DFT results

r²SCAN gives tetragonal Bi2O2Te (I4/mmm) a ΔHf of -0.95 eV atom⁻¹.
r²SCAN gives triclinic Pb3C12ClF5 (P1) a ΔHf of -1.00 eV atom⁻¹.
r2SCAN+rVV10 gives monoclinic Al(OH)2Br·2H2O (C2/c) a ΔHf of -1.49 eV atom⁻¹.
r²SCAN gives orthorhombic SrAg (Pnma) a ΔHf of -0.29 eV atom⁻¹.
r²SCAN predicts that tetragonal NaBH4 (P42/nmc) has a ΔHf of -0.38 eV atom⁻¹. Experimentally, NaBH4 (face-centred cubic, Fm-3m) has a formation enthalpy of -43.8 kcal/mol (298 K).
r²SCAN predicts that Ti2VAs2 (I4/mmm) has a ΔHf of -0.90 eV atom⁻¹.
HSE06 predicts that CsGeI3 (R3m) has a ΔHf of -0.90 eV atom⁻¹.
r²SCAN gives monoclinic KPt4SbTe3 (C2/m) a ΔHf of -0.48 eV atom⁻¹.